Simulation summary

With PBE+D3(BJ), we obtain for WMoS₄ (P3̄m1, trigonal) a lowest optical phonon at the zone centre (negative if imaginary) of 22.07 cm⁻¹, a mean electronic relative permittivity of 12.20 and a long-wavelength refractive index (mean over directions) of 3.493.

Calculations on β-tridymite SiO₂ (under uniaxial strain of -1% in the [11̄00] direction) with DFT (LDA) yield an energy relative to the unstrained cell of 0.775 meV/atom and a uniaxial stress, positive in tension of -1.458 GPa.

With rSCAN, we obtain for an atomically thin sheet of HfPtS₄ (biaxially strained in plane by +1.5%) a theoretical band gap of 1.2 eV.

Calculations on TaW₄CN₄ (P6̄m2, hexagonal) (+3% (0001) biaxial strain, out-of-plane dimension fixed) with DFT-PBE yield an energy relative to the unstrained cell of 45.04 meV/atom and a mean in-plane stress, positive in tension of 21.42 GPa.